First-principles data

Within r2SCAN, Ba₃SbP (P2₁/c, no. 14) is found to have a Frohlich mass (hole) of 4.0 m_e and a Frohlich mass (electron) of 1.1 m_e.
Within r2SCAN+SOC, holes in the valence band of Ba₃Si₄P₆ (P2₁/m, no. 11) (remark: The undoped crystal's own electrons and holes change the coefficient by 10 μV/K or more up to 10¹⁹ per cm³ at 900 K, and the second set's often at heavier doping and lower temperature too. Those values hang on the gap, and on giving electrons and holes the same relaxation time. r2SCAN usually makes a gap too narrow. HSE06 gives these bands a gap of 1.08 eV) is found to have a Seebeck coefficient at 600 K (doping 1e+18 per cm³) of 534 μV/K, a Seebeck coefficient at 600 K (doping 1e+19 per cm³) of 347 μV/K, a Seebeck coefficient at 600 K (doping 1e+20 per cm³) of 180 μV/K and a Seebeck coefficient at 600 K (doping 1e+21 per cm³) of 74 μV/K.
Within r2SCAN, Y4C7 (P21/c) (at 600 K) is found to have a lattice thermal conductivity of 3.1 W/(m K), an isotopically pure lattice thermal conductivity of 3.1 W/(m K), a lattice thermal conductivity in 100 nm grains of 2.5 W/(m K), a lattice thermal diffusivity of 1.2 mm²/s, an isochoric heat capacity of 2.51 MJ/(m³ K) and a heat capacity weighted anharmonic linewidth percent of frequency of 3.5.
Within r2SCAN, half-Heusler ZrRuTe (at 600 K) is found to have a cubic forces at classical thermal displacements percent of harmonic of 18, a four phonon percent of heat carrying phonons scattering of 9 and a tunnelling percent of conductivity of 1.
double perovskite LiLa₂NbO₆ was studied in r2SCAN, where its highest polar longitudinal frequency equals 671 cm-1.
SmMoO₄Cl (C2/m, no. 12) (at 300 K) was studied in r2SCAN, where its lattice thermal conductivity within one 100 nm grain (a) equals 1.6 W/(m K), its lattice thermal conductivity within one 100 nm grain (b) equals 1.5 W/(m K) and its lattice thermal conductivity within one 100 nm grain (c) equals 1.7 W/(m K).
Holes in the valence band of Mg₄P₆N₁₂S (I4̄3m, no. 217) was studied in HSE06+SOC (remark: The holes are so heavy that they may hop rather than move in bands, which the calculation assumes), where its Seebeck coefficient at 300 K (doping 1e+18 per cm³) equals 804 μV/K, its Seebeck coefficient at 300 K (doping 1e+19 per cm³) equals 606 μV/K, its Seebeck coefficient at 300 K (doping 1e+20 per cm³) equals 408 μV/K and its Seebeck coefficient at 300 K (doping 1e+21 per cm³) equals 211 μV/K.
Sc₂CF₂ (R3̄m, no. 166) was studied in r2SCAN+rVV10, where its highest phonon frequency equals 721 cm-1, its highest longitudinal phonon frequency at gamma equals 720 cm-1, its mean phonon frequency equals 331 cm-1, its Debye temperature of the mean phonon frequency equals 635 K, its widest phonon gap equals 0 cm-1 and its zero point energy equals 61.5 meV/atom.
Within r2SCAN+rVV10 and r2SCAN, K₂GeSe₃ (P1̄, no. 2) is found to have an electron Frohlich coupling of 3.23, an electron polaron binding of 67 meV, an electron polaron mass of 2.6 m_e, a hole Frohlich coupling of 4.08, a hole polaron binding of 88 meV and a hole polaron mass of 6.8 m_e.
Within r2SCAN+rVV10 and r2SCAN, Cu4ZrTe4 (I-42m) is found to have a largest shear thickness coupling k2 of 0.0 %, a largest clamped film e31f of 0.02 C/m² and a largest harvesting figure of 0 GPa.
Ti₂Pd₂GaSb (I4̄2d, no. 122) was studied in r2SCAN, where its elastic constant (C11) equals 182 GPa, its elastic constant (C12) equals 111 GPa, its elastic constant (C13) equals 110 GPa, its elastic constant (C33) equals 180 GPa, its elastic constant (C44) equals 66.5 GPa and its elastic constant (C66) equals 66.4 GPa.
Within r2SCAN+rVV10, MgZnSe2 (Cm) is found to have a rms displacement at 298 K (Mg, a) of 0.122 Å, a rms displacement at 298 K (Mg, b) of 0.121 Å, a rms displacement at 298 K (Mg, c) of 0.119 Å, a rms displacement at 298 K (Zn, a) of 0.120 Å, a rms displacement at 298 K (Zn, b) of 0.119 Å and a rms displacement at 298 K (Zn, c) of 0.121 Å.